Calculations on the (11-20) facet of hexagonal InHf4MgN2 (space group P-6m2, no. 187) (4.8 Å film) with HSE yield a theoretical band gap Eg of 0.00 eV.

With r²SCAN, we obtain for a (110) thin film of CuHfSc2 (about 9 Å thick (on the ordered crystal's own axes)) a DOS within ~0.2 eV of EF of 1.131 states/eV per atom.